DFT results

- CaCu5-type ThNi5: optB86b-vdW mean density of states in a window of roughly ±0.2 eV centred on EF 1.096 states/eV per atom, spin polarization P close to the Fermi level -21.06 %, maximum site-projected spin moment 0.220 Bohr magnetons